Simulation summary

[SevenNet-0 (machine-learned potential)] GaCo2Ge (space group Fm-3m): G_Hill = 42.36 GPa, Hill-averaged Young's modulus = 118.5 GPa, elastic modulus C11 = 234.0 GPa, elastic modulus C12 = 175.3 GPa, elastic modulus C44 = 54.20 GPa, ν (Hill average) = 0.399
[HSE06] NbS (space group P3m1): D(E) averaged from about 0.4 eV below to about 0.4 eV above E_F = 0.484 states/eV per atom
[PBEsol] Pd5SnP (space group P4/mmm), In substituting for Sn, 1 in 4: substitution energy E_sub = -0.16 eV
[r2SCAN] Ba3Sr2SnS6 (space group C2): volume = 30.1 Å^3/atom
[HSEsol] GaCuMn (space group P-6m2), (11-20) surface plane, 6.1 Å thick film: electron work function = 4.52 eV
[r2SCAN] ordered Sn0.1Ge0.3Si0.6 (space group I-4m2), neutral Ge_i defect, 30-atom supercell: theoretical ε(lowest unoccupied) − ε(highest occupied) = 0.000 eV, theoretical width of the largest electronic gap close to E_F = 0.201 eV
[LDA] Ga6PAs3Sb2 (space group C222), neutral O_i defect, supercell size: 24 atoms, reference: pure elements (remark: doubtful: it includes the strain energy of another functional's geometry): formation energy E_f = -2.03 eV
[HSE06] Sn12Sr3P2Se13 (space group P1), pair in the far arrangement: theoretical width of the largest electronic gap close to E_F = 0.403 eV, theoretical ε(lowest unoccupied) − ε(highest occupied) = 0.000 eV
[HSE12s] GaVO4 (space group Cmcm), Ti substituting for V, 1 in 6: theoretical width of the largest electronic gap close to E_F = 3.891 eV, theoretical ε(lowest unoccupied) − ε(highest occupied) = 0.342 eV, M_tot per cell = 1 μB, largest on-site spin moment = 0.434 μB
[r2SCAN] SnAlBaH (space group P3m1): volume = 24.5 Å^3/atom
[SCAN+rVV10] SnCu4Sr (space group F-43m): theoretical ε(lowest unoccupied) − ε(highest occupied) = 0.190 eV
[HISS] BiCa2F (space group P2_1/c), (001) surface plane, 3.4 Å thick film: theoretical bandgap = 1.54 eV
[HSE06] GaMoO4F (space group P4/nmm), (100) surface, 10.2 Å film: theoretical bandgap = 4.58 eV
[PET-OMat-S (machine-learned potential)] Co5Pt4Ni4 (space group I4/m): formation energy from the elements = -0.07 eV per atom
[HISS] Ni2Ti2HfSi3 (space group Pm), neutral Ni_Ti defect (9-fold site), 32-atom supercell: D(E) averaged from about 0.4 eV below to about 0.4 eV above E_F = 0.481 states/eV per atom
[PBEsol] Zr3Ta2Ti3Si8 (space group Pm): D(E) averaged from about 0.4 eV below to about 0.4 eV above E_F = 0.473 states/eV per atom